DFT results

[B2GP-PLYP-D3(BJ)//ωB97X-D3(BJ)] reaction GeH2(PH3)(g) → GeH(PH3)(g) + H(g) (remark: not checked against measurements): energy required to break the bond at T = 0 K = 2.85 eV
[r2SCAN-D4//ωB97X-D3(BJ)] gas-phase dissociation nBuSH → nBu + SH, parent molecule: 1-butanethiol (remark: not checked against measurements): energy required to break the bond at T = 0 K = 2.89 eV
[CCSD(T)//ωB97X-D3(BJ)] reaction Nb(O)H(g) → NbH(g) + O(g) (remark: not checked against measurements; some of this molecule's thresholds have a large triples correction): energy required to break the bond at T = 0 K = 7.76 eV
[r2SCAN-D4//ωB97X-D3(BJ)] gas-phase dissociation Mo(MeCp)(NO) → Mo(NO) + MeCp (remark: not checked against measurements; a ground state's spin is unsure): energy required to break the bond at T = 0 K = 3.36 eV
[PBE0-D3(BJ)//ωB97X-D3(BJ)] gas-phase dissociation SiEt(NMe2) → Si(NMe2) + C2H5 (remark: not checked against measurements): energy required to break the bond at T = 0 K = 2.75 eV
[ωB97M-V//ωB97X-D3(BJ)] gas-phase dissociation SeH(vinyl) → SeH + C2H3 (remark: not checked against measurements): energy required to break the bond at T = 0 K = 3.06 eV
[PBE0-D3(BJ)//ωB97X-D3(BJ)] reaction MnO2F(g) → MnOF(g) + O(g) (remark: not checked against measurements; a ground state's spin is unsure): energy required to break the bond at T = 0 K = 3.33 eV
[ωB97M-V//ωB97X-D3(BJ)] gas-phase dissociation SiF3(OPh) → SiF3 + OPh (remark: not checked against measurements): energy required to break the bond at T = 0 K = 4.60 eV